| compound | space group | method | result |
|---|---|---|---|
| Y₂Co₂RhGe (yttrium cobalt rhodium germanide) | No. 12 | r2SCAN meta-GGA | mean Rh–neighbor distance (12 nearest neighbors) 2.817 Å; mean Co–neighbor distance (12 nearest neighbors) 2.810 Å |
| intermetallic Nb₆Cu₅Rh | No. 12 | r2SCAN meta-GGA | mean Rh–neighbor distance (12 nearest neighbors) 2.751 Å; mean Cu–neighbor distance (12 nearest neighbors) 2.762 Å |